formula; space group; functional; spectral width of the hyperbolic regime [eV]; average interband dielectric loss factor ε″ over the 800–2500 nm band
Sc2Pt2Zn; P4/mbm; r2SCAN meta-GGA; 0.00; 42
Fe8Ir; I4/mmm; r2SCAN meta-GGA; 0.00; 34
TiMoAl2; P4/mmm; r2SCAN meta-GGA; 0.00; 37
Y5AgSi2; I4/mcm; r2SCAN meta-GGA; 0.00; 37
Cu3InS4; I-42m; r2SCAN meta-GGA; 0.00; 9.3
SrCaPd4In2; P-6m2; r2SCAN meta-GGA; 0.00; 16
YSc2HfN4; P2/m; r2SCAN meta-GGA; 0.00; 0.88
HfMo3; Immm; r2SCAN meta-GGA; 0.00; 52
ZrPdAu; I4mm; r2SCAN meta-GGA; 0.00; 9.2
MoNi4Cu2; Cmmm; r2SCAN meta-GGA; 0.00; 58
BaIn4Sn2; P42/mnm; r2SCAN meta-GGA; 0.00; 69
ScZrTi2N4; P2/m; r2SCAN meta-GGA; 0.00; 17
Pt5Sb2; Cmcm; r2SCAN meta-GGA; 0.00; 45
CaEuPd4Tl2; P-6m2; r2SCAN meta-GGA; 0.00; 37
Zr2RuZn3; R-3m; r2SCAN meta-GGA; 0.00; 41
NiRuRh; Imm2; r2SCAN meta-GGA; 0.00; 115
SrNi2Sn2; Fddd; r2SCAN meta-GGA; 0.00; 33
Y4IrPd3; P4/mmm; r2SCAN meta-GGA; 0.00; 15
La3IrIn2; Cmmm; r2SCAN meta-GGA; 0.00; 32
Ru5Rh4; I4/mmm; r2SCAN meta-GGA; 0.00; 104
Hf3Cu4Si6; I4/mmm; r2SCAN meta-GGA; 0.00; 38
BaPdZnSn2; P4/nmm; r2SCAN meta-GGA; 0.00; 29
ScMgZr2; Pmm2; r2SCAN meta-GGA; 0.00; 45
Mg2PdAl3; R-3m; r2SCAN meta-GGA; 0.00; 51